B1 CdS was studied in PBEsol+SOC (remark: doubtful: the gap is so narrow that the bands may be crossed or inverted), where its calculated band gap equals 0.10 eV. Experiment gives CdS (greenockite, P63mc) a band gap of 2.4 eV.
Sr2CuBi [Fm-3m] was studied in DFT (LDA), where its calculated band gap equals 0.16 eV.
CsAuHgTeSe [Pmma] ((2+2) SL) was studied in vdW-DF3-opt2, where its calculated band gap equals 1.08 eV.
Ge [P4₃2₁2] was studied in DFT (LDA), where its calculated band gap equals 0.42 eV.